Simulation summary

ωB97M-V/SMD//B3LYP-D4 predicts that TS2 (aqueous Si–O cleavage by HF2⁻, SiF3-OSi(OH)2F cluster model of SiO2) (3 further explicit waters, etchant at 1 mol/L, associative path; at this point: Si-F forms and H transfer) has a Si-O Wiberg bond order (bond to the leaving group) of 0.61, an intrinsic atomic orbital charge on the central Si of 2.02 e, an intrinsic atomic orbital charge on the leaving O of -1.03 e and a Si-F Wiberg bond order (forming bond) of 0.13.

ωB97M-V/SMD//B3LYP-D4 gives the fifth transition state in the aqueous cleavage of the Si-O bond of SiF3-OSi(OH)3 (a cluster model of SiO2) by HO2⁻ (keeping its O-O bond) (3 further explicit waters, etchant at 1 mol/L, associative path; at this point: H transfer) (remark: the vibrations don't confirm a saddle) a Si-O Wiberg bond order (bond to the leaving group) of 0.46, an intrinsic atomic orbital charge on the central Si of 1.92 e and an intrinsic atomic orbital charge on the leaving O of -0.96 e.